When the band of the skeletal bend at N bonded to two C and Hf (mixed with the motion of the slab's own bonds; skeletal bend at Hf bonded to three N and two Si; 2 modes per cell) at the reacting site after the step Hf(NEtMe)4 → Hf(NEtMe)3* + NEtMe* on clean silicon (100) surface with p(2×2) dimer buckling (1.2 nm² cell) is calculated with PBEsol (remark: not checked against measurements; the product may have lower forms), the infrared band strength per cell for out-of-plane polarisation is 3.1 km/mol.
When the reaction [C4H9S]* + HfCl4 → Cl* + [C4H9S]HfCl3 at a full inhibitor layer of butanethiol (bound by BuSH + OH* → C4H9S* + H2O; 2.7 per nm²) on amorphous TiO2 with 4.1×10¹⁴ OH/cm² (1.46 nm² cell) is calculated with optB88-vdW//r2SCAN+rVV10 (remark: not checked against measurements; one patch of a glass that a learned potential made), the overall reaction energy, separated reactants to separated products is 0.68 eV.
When the reaction Ru(CH2CHCH2)2(cod)* + O* → Ru(CH2CHCH2)2* + cyclo[CH(O)CH2CH2CHCHCH2CH2CH]* on Ru(0001) (cod: 1,5-cyclooctadiene) is calculated with r2SCAN+rVV10//rev-vdW-DF2 (remark: this method puts whole depositions too far uphill), the reaction energy relative to isolated adsorbed species, without coadsorbate interactions is -1.90 eV.
When tetrakis(dimethylamido)hafnium adsorbed on a full inhibitor layer of hexafluoroacetylacetone (enol) (bound by Hhfac → C5HO2F6* + ½ H2; 2.0 per nm²), less one molecule per cell, on clean (110) surface of tungsten (1.48 nm² cell) is calculated with optB88-vdW//r2SCAN+rVV10 (remark: not checked against measurements), the molecular adsorption energy (negative if bound) is -1.47 eV.
When CH3CHO on Ir(211) is calculated with optB88-vdW//rev-vdW-DF2 (remark: the same calculation in rev-vdW-DF2 missed its lab check on binding energies), the Gibbs free energy change on adsorption (harmonic) at 200 °C and 10 Pa is -0.32 eV, the Gibbs free energy change on adsorption (harmonic) at 300 °C and 10 Pa is -0.05 eV and the Gibbs free energy change on adsorption (harmonic) at 400 °C and 10 Pa is 0.21 eV.
We ran LAK on r2SCAN geometries on In-doped Si3Ge (P-4m2, 6.25% of Ge sites substituted, 7.5×10²⁰ cm⁻³) (ordered alloy, periodic array of neutral dopants, at the undoped r2SCAN lattice, no spin-orbit coupling) (remark: not checked against measurements) and found that its Fermi level depth below the valence band maximum (undoped host, rigid-band approximation, same hole concentration) is 0.279 eV and its Fermi-level DOS of the undoped crystal in the rigid-band approximation (RBA) at the same hole density p is 4.5e+21 per eV per cm³.
We ran ωB97M-V//ωB97X-D3(BJ) on cleavage of free CHBr2⁺ into CBr2 and H with the charge retained on the H fragment (remark: not checked against measurements) and found that its 0 K dissociation energy is 9.13 eV.
When an O atom (bonded to 4 Zn; to 1 Ga and 2 Zn without the defect; 3.58 Å from the defect) at an O vacancy (charge 0; the missing O was bonded to 2 Ga and 1 Zn; nearest metals Ga at 2.3 Å, Zn at 2.7 Å, Ga at 3.1 Å, Ga at 3.2 Å and Zn at 3.5 Å) in InGaZnO4 (amorphous) is calculated with r²SCAN (remark: such values missed their lab check; a learned potential made the glass; includes a lasting rearrangement of the glass), the ¹⁷O C_Q is 3.99 MHz and the η (EFG) is 0.63.
When the band of the umbrella of CH3 bonded to Si (3 modes per cell) at the reacting site after the step O-H* + SiMe3(NMe2) → O-SiMe3* + HNMe2 on hydroxylated monoclinic HfO2(-111), with 2.3 terminal OH and 2.3 bridging OH per nm² (1.3 nm² cell) is calculated with PBEsol (remark: such values missed their lab check in r2SCAN+rVV10; the product may have lower forms), the mean harmonic wavenumber weighted by IR intensity is 1208 1/cm.
When the etch step *AgCl + *Cl → AgCl2(g) (the Ag is an adatom, and takes Cl from the terrace) on Ag(111) with 3.5 Cl per nm² on its terrace (1.15 nm² cell) is calculated with r2SCAN+rVV10 (remark: not checked against measurements), the ΔE_r to the lowest-energy adsorbed product found is -0.33 eV.
When a silicon monovacancy near the interface of HfO2 with the (001) face of silicon (0.3 Å into the Si from interface 1, the upper (001) face of Si against HfO2, at a site bonded to 2 O + 2 Si, Fermi level at the VBM of Si, against Si) is calculated with r²SCAN (remark: one site in one model; includes a wider rearrangement of the stack; not converged with the cell's size; not checked against measurements), the defect formation energy in charge state -1 is 3.83 eV and the defect formation energy in charge state -2 is 4.42 eV.
When interstitial C in 4H-silicon carbide (net spin 2 μB at charge 0 and 1 μB at charge -1, in a metastable form at charge -1) is calculated with HISS (remark: the spin is unsure; such values missed their lab check), the vertical luminescence energy for conduction-band electron capture, initial defect charge 0 is 0.07 eV, the vertical photoionization energy for electron emission from charge state -1 is 0.84 eV, the E_em^vert (h⁺ capture, initial q = -1) is 2.84 eV and the vertical optical ionization energy, hole to the valence band, initial charge state 0 is 3.61 eV.
When the reaction 3 MoCl5(g) + SiCl4(g) + 19/2 H2(g) → Mo3Si(s) + 19 HCl(g) is calculated with ωB97M(2) with measured sublimation enthalpies and rev-vdW-DF2's formation energy of the solid (remark: the same calculation in ωB97M-V missed its lab check), the ΔH(298 K) of reaction is -0.28 eV.
We ran r²SCAN on the complex formed by interstitial O and interstitial O in cubic yttrium oxide in Ia-3 (in its lowest form at each charge) (remark: not checked against measurements) and found that its relaxation volume ΔV_rel of the -2 charge state, Fermi energy at the valence band edge is 17.9 Å3, its relaxation volume in charge state -2 with the Fermi level at the conduction band minimum is 9.2 Å3, its min. slope of formation energy vs. (001) biaxial tensile strain across orientational variants of the defect, q = -2, E_F = VBM is -200 meV/%, its maximum dE_f/dε over defect orientations for biaxial tensile strain in the (001) plane, q = -2, E_F at the VBM is -137 meV/%, its strain sensitivity of the defect formation energy under [110] uniaxial tensile stress, signed minimum over orientations (q = -2, Fermi level at VBM) is -129 meV/% and its upper limit over orientations of the formation energy vs. tensile strain slope, uniaxial stress along [110], charge -2, Fermi energy at the valence band edge is -32 meV/%.
When Ru_ad on free-standing ML 2H-MoTe2 is calculated with HSE06 (remark: the same atoms are lower as another defect; not checked against measurements), the binding energy of the free neutral atom to the sheet (positive if bound) is 1.86 eV.
We ran r²SCAN on Ge on Zr's site next to interstitial F in monoclinic ZrO2 in P21/c (charge -1, on the O site with 3 Zr at 2.05 to 2.16 Å) and found that its Bader effective charge of an individual O atom at a distance of 1.6 Å from the defect center is -1.27 e, its Bader effective charge of an individual O atom at a distance of 2.0 Å from the defect center is -1.33 e, its Bader effective charge of an individual Zr atom at a distance of 2.0 Å from the defect center is 2.68 e, its Bader effective charge of an individual O atom at a distance of 2.1 Å from the defect center is -1.30 e, its Bader effective charge of an individual Zr atom at a distance of 2.1 Å from the defect center is 2.67 e and its Bader effective charge of an individual O atom at a distance of 2.6 Å from the defect center is -1.29 e.
When the conversion of adsorbed N2H4 to 2 NH2 adsorbates on acac/Rh(111) at a surface ligand density of 1.9 nm⁻² (1.57 nm² cell, acac: acetylacetonate) is calculated with RPBE//rev-vdW-DF2, the energy barrier for the surface reaction from the adsorbed initial state is 0.72 eV and the transition-state energy relative to the separately adsorbed products is 1.68 eV.
We ran rev-vdW-DF2 on the C2H5* ⟶ C2H4* + H* dissociation on the mixed Ru/Si-terminated (110) facet of RuSi (CsCl type) (remark: this method missed its lab check) and found that its energy barrier for the surface reaction from the adsorbed initial state is 0.75 eV.
We ran rev-vdW-DF2 on the solid phase of TiBr4 (molecular crystal, space group Pa-3, 8 formula units per primitive cell) (remark: this method missed its lab check on differences between like compounds; melting and decomposition are ignored; this functional's sublimation energies depend on the pseudopotentials) and found that its log₁₀(P_sat/Pa) at -50 °C is -0.5, its log₁₀(P_sat/Pa) at 0 °C is 2.1, its log₁₀(P_sat/Pa) at 25 °C is 3.1, its log₁₀(P_sat/Pa) at 50 °C is 3.9 and its T_sub at a vapor pressure of 1 Torr is 274 K.
When a Si atom (bonded to 4 Si at 2.34 to 2.35 Å; 2.6 Å from the defect's centre; 1.3 Å into the Si from the interface) at interstitial H (charge -1; 3.0 Å into the Si from the interface) in a stack of (111)Si/SiO2 structure is calculated with HSE06 ΔSCF (remark: atoms' shifts narrowly missed their lab check; one small model of the interface; the frozen core made Si's shifts 12% too large in test molecules), the Si 2p binding energy shift with respect to the same atom without the defect is -0.61 eV.
When gaseous Sn(acnac)2 (acnac: 4-methylamino-3-penten-2-onato) is calculated with ωB97M-V//PBE0-D3(BJ), the ground-state spin multiplicity, M = 2S + 1 is 1.
When a substrate-free layer, 0.61 nm thick, parallel to the (001) plane of titanium aluminide in P4/mmm (indices of the four-atom cell, 3 atomic layers, both faces Al-terminated, 300 K, current along [100]) is calculated with PBEsol on rescaled r2SCAN geometries (remark: not checked against measurements), the Sharvin conductance per unit width with E_F shifted by -0.2 eV is 4.80 G₀/nm, the Sharvin conductance per unit width with E_F shifted by -0.1 eV is 4.37 G₀/nm, the Sharvin conductance per unit width with E_F shifted by +0.1 eV is 3.70 G₀/nm and the Sharvin conductance per unit width with E_F shifted by +0.2 eV is 4.13 G₀/nm.
When a substrate-free layer, 1.27 nm thick, parallel to the (10-10) plane of tantalum nitride in P-6m2 (10 atomic layers, unlike faces with the top one Ta-terminated) is calculated with r²SCAN (remark: this method missed its lab check on elements' work functions), the average work function of the top and bottom surfaces is 5.47 eV.
When one impact of a neutral 15 eV Ar atom on structurally rearranged amorphous Si3N4 surface bearing NH2 and NH groups (incident along the normal, aimed at a point 0.1 Å from the highest Si atom, on a line that passes 0.60 Å from H 0.7 Å above the top and 0.66 Å from N at the top, slab at 0 K) is calculated with r2SCAN molecular dynamics (remark: not checked against measurements; one trajectory, not a mean; a learned potential made the glass), the angle of reflection θ_r of Ar relative to the normal is 38 degrees and the deflection angle of the reflected Ar from its incoming direction is 142 degrees.